Task: estimate the TASK result for MgScNO (Pbcm) (at 6 GPa).
Answer: calculated band gap Eg 2.35 eV